Computed values

Formula; Case; Method; Remark; Lower limit of the common logarithm of the Cu(111)-to-La2O3 uptake-rate ratio at 150 °C; Lower limit of the common logarithm of the Cu(111)-to-La2O3 uptake-rate ratio at 250 °C; Lower limit of the common logarithm of the Cu(111)-to-La2O3 uptake-rate ratio at 350 °C; Upper estimate of log10 of the uptake rate on Cu(111) relative to La2O3 at 150 °C; Upper estimate of log10 of the uptake rate on Cu(111) relative to La2O3 at 250 °C; Upper estimate of log10 of the uptake rate on Cu(111) relative to La2O3 at 350 °C
bare Cu(111) versus hydroxylated hexagonal La2O3(0001), with 10.0 OH per nm²; initial uptake of HfCl4 with no inhibitor, under 10 Pa of precursor; transition-state theory on optB88-vdW//r2SCAN+rVV10 (no better than guessing on published processes); "r2SCAN+rVV10 missed its lab check on sticking probabilities; first steps on ideal surfaces, not a film's selectivity; the limits are for a further step that takes 1 s or no time; the slab has a lower form; this approach missed its lab check on selectivity; uptake on La2O3 may be too high"; -8.1; -9.6; -10.6; 0.0; 0.0; 0.0